Computed values

With r2SCAN+rVV10, we obtain for a hexagonal wurtzite Al0.67Sc0.33N(0001) slab between the Ti-terminated (111) surfaces of two TiN electrodes shorted together (8 cation planes thick, ordered alloy with zigzag chains of the rarer cation, rock-salt TiN strained to fit the film, single domain, with 1/3 O added for each outermost cation at its top interface) (remark: not checked against measurements; the electrode is strained by up to 5.6%; an interface reacted; carriers spilled into the film in r2SCAN+rVV10, so barriers and fields reflect a pinned band edge, not the interface) a top-electrode bias that makes the up and down polarization states degenerate, to first order of 0.22 V.